Simulation summary

Compound	Space group	Functional	Result
CrPd12Bi3	P4/mmm	DFT-r2SCAN	mean Bader charge (Cr) 0.96 e; mean Bader charge (Pd) -0.25 e; mean Bader charge (Bi) 0.69 e
Pd5CdAl4	P4/mmm	DFT-r2SCAN	mean Bader charge (Pd) -1.55 e; mean Bader charge (Cd) 0.35 e; mean Bader charge (Al) 1.85 e
iron sulfarsenide	Pmn2_1	DFT-r2SCAN	mean Bader charge (Fe) 0.61 e; mean Bader charge (As) 0.03 e; mean Bader charge (S) -0.64 e
SrPd2Sn3	C2/m	DFT-r2SCAN	mean Bader charge (Sr) 1.42 e; mean Bader charge (Pd) -0.85 e; mean Bader charge (Sn) 0.10 e
Al3H7S	P3m1	r2SCAN+rVV10	mean Bader charge (Al) 2.38 e; mean Bader charge (H) -0.80 e; mean Bader charge (S) -1.56 e
GdV2Al20	Fd-3m	DFT-r2SCAN	mean Bader charge (Gd) 1.27 e; mean Bader charge (V) -0.40 e; mean Bader charge (Al) -0.02 e
V9Fe3Ga4	Pm	DFT-r2SCAN	mean Bader charge (V) 0.55 e; mean Bader charge (Fe) -0.48 e; mean Bader charge (Ga) -0.87 e
CoRhP	Pnma	DFT-r2SCAN	mean Bader charge (Co) 0.24 e; mean Bader charge (Rh) 0.00 e; mean Bader charge (P) -0.24 e